Calculated properties

- amorphous 3:2:1 indium-gallium-zinc oxide, Ga atom (bonded to 4 O; to 5 O without the defect; 3.74 Å from the defect) at an O vacancy (charge +2; the missing O was bonded to 3 In and 1 Ga; nearest metals In at 2.3 Å, In at 2.4 Å, Ga at 2.4 Å, In at 2.5 Å and Ga at 3.7 Å): HSE06 on r2SCAN geometries (remark: such values missed their lab check; a learned potential made the glass) ⁷¹Ga NMR quadrupolar coupling parameter C_Q -30.3 MHz
- EtCp ligand dissociation, Al(N(CH₃)₂)2(EtCp)* → Al(N(CH₃)₂)2* + (EtCp)*, on the Al-terminated NiAl(100) surface: optB88-vdW//rev-vdW-DF2 (remark: this method puts whole depositions too far uphill; an adsorbate's ring lies on the surface, and has nearly left its metal) reaction energy with each species adsorbed separately -0.47 eV